Computed values

Compound & Functional & Remark & Result \\
\hline
pseudomorphic Cu film on Ni(111) & GGA-PBEsol & the same calculation in r2SCAN+rVV10 missed its lab check on wetting; the program warned about an electronic state & energy per atom to add monolayer 2 from the unstrained bulk metal -0.01 eV; energy per atom to add monolayer 3 from the unstrained bulk metal 0.02 eV \\
pseudomorphic V film on Au(110) & rev-vdW-DF2 & the same calculation in r2SCAN+rVV10 missed its lab check on wetting; a layer relaxed to another structure in this method & energy per atom to add monolayer 2 from the unstrained bulk metal 0.44 eV; energy per atom to add monolayer 3 from the unstrained bulk metal -0.14 eV \\
pseudomorphic Ni film on Pd(110) & RPBE & the same calculation in r2SCAN+rVV10 missed its lab check on wetting; the slab's magnetism may be an artefact & energy per atom to add monolayer 2 from the unstrained bulk metal 0.52 eV; energy per atom to bury the first monolayer under the substrate's top layer -0.01 eV \\